First-principles data

the reaction Ir(C2H4)(acac)* → Ir(acac)* + C2H4* on Ir(111) (acac: acetylacetonate) was studied in rev-vdW-DF2 (remark: the barrier may be too low, as DFT didn't follow the whole path), where its Ir-C distance in the transition state (breaking bond) equals 2.89 Å, its magnitude of the transition state's imaginary frequency (rigid slab) equals 86 cm-1, its net Bader charge on the adsorbate in the transition state equals 0.02 e and its zero-point correction to the forward barrier equals -0.05 eV.